Computed values

Calculations on [Cd(H₃SiO₄)₂(H₂O)₄](aq) (octahedral, singlet, ligand bound by 2 O, protonated at O ×6; ligand, in any protonation state: silicate) with B3LYP-D4/C-PCM with no outer waters yield a O-H bond length of the most positive H of 0.971 Å, a zero-point energy of 508.3 kJ/mol and a coordination number of Cd of 6.
With B3LYP-D4/C-PCM with no outer waters, we obtain for [Sr(C₆H₄O₂)(OH)(H₂O)₆]− in water (distorted capped square antiprismatic, singlet, ligand bound by 2 phenolic O; ligand, in any protonation state: catecholate) a O-H bond length of the most positive H of 0.970 Å, a zero-point energy of 628.6 kJ/mol and a coordination number of Sr of 9.
Calculations on aqueous [Ge(C3H4O3)(OH)3]⁻ (trigonal bipyramidal, singlet, ligand bound by 1 alcohol O and 1 carboxyl O; ligand, in any protonation state: L-lactate) with B3LYP-D4/C-PCM with no outer waters yield a O-H bond length of the most positive H of 0.969 Å, a zero-point energy of 299.2 kJ/mol and a coordination number of Ge of 5.
Calculations on Ge(C₆H₅O₃)(OH)₅²⁻ (aq) (octahedral, singlet, ligand bound by 1 phenolic O; ligand, in any protonation state: maltolate) with B3LYP-D4/C-PCM with no outer waters yield a O-H bond length of the most positive H of 0.967 Å, a zero-point energy of 441.6 kJ/mol and a coordination number of Ge of 6.
Calculations on aqueous [Cr(C2H7O7P2)(H2O)5]²⁺ (octahedral, quartet, ligand bound by 1 phosphoryl O, protonated at alcohol O and phosphoryl O ×3; ligand, in any protonation state: 1-hydroxyethane-1,1-diphosphonate) with B3LYP-D4/C-PCM with no outer waters yield a O-H bond length of the most positive H of 0.973 Å, a zero-point energy of 649.5 kJ/mol and a coordination number of Cr of 6.
With B3LYP-D4/C-PCM with no outer waters, we obtain for [Co(C₄H₃O₆)(H₂O)₃](aq) (octahedral, singlet, ligand bound by 1 alcohol O and 2 carboxyl O, protonated at alcohol O; ligand, in any protonation state: L-tartrate) a O-H bond length of the most positive H of 0.974 Å, a zero-point energy of 416.3 kJ/mol and a coordination number of Co of 6.
With B3LYP-D4/C-PCM with no outer waters, we obtain for [Cu(H₂PO₄)₃(H₂O)₂]− in water (square pyramidal, doublet, ligand bound by 3 phosphoryl O, protonated at phosphoryl O ×6; ligand, in any protonation state: phosphate) a O-H bond length of the most positive H of 0.972 Å, a zero-point energy of 435.9 kJ/mol and a coordination number of Cu of 5.
With B3LYP-D4/C-PCM with no outer waters, we obtain for aqueous [WF(OH)4(H2O)]⁻ (octahedral, triplet) a O-H bond length of the most positive H of 0.972 Å, a zero-point energy of 203.3 kJ/mol and a coordination number of W of 6.
With B3LYP-D4/C-PCM with no outer waters, we obtain for [Co(C₃H₄N₂)₂(H₂O)₄]³⁺(aq) (octahedral, singlet, ligand bound by 2 ring N, protonated at ring N ×2; ligand, in any protonation state: imidazole) a O-H bond length of the most positive H of 0.975 Å, a zero-point energy of 669.5 kJ/mol and a coordination number of Co of 6.
With B3LYP-D4/C-PCM with no outer waters, we obtain for [WCl₅(H₂O)]− in water (octahedral, spin multiplicity 3) (remark: a species may have a lower form) a O-H bond length of the most positive H of 0.974 Å, a zero-point energy of 80.5 kJ/mol and a coordination number of W of 6.
Calculations on the aqueous species Ce(NO₃)(H₂O)₇²⁺ (capped square antiprismatic, doublet, ligand bound by 2 O; ligand, in any protonation state: nitrate) with B3LYP-D4/C-PCM with no outer waters yield a O-H bond length of the most positive H of 0.971 Å, a zero-point energy of 475.1 kJ/mol and a coordination number of Ce of 9.
Calculations on aqueous [Co(H2PO4)3(H2O)3]⁻ (octahedral, quartet, ligand bound by 3 phosphoryl O, protonated at phosphoryl O ×6; ligand, in any protonation state: phosphate) with B3LYP-D4/C-PCM with no outer waters yield a O-H bond length of the most positive H of 0.973 Å, a zero-point energy of 505.0 kJ/mol and a coordination number of Co of 6.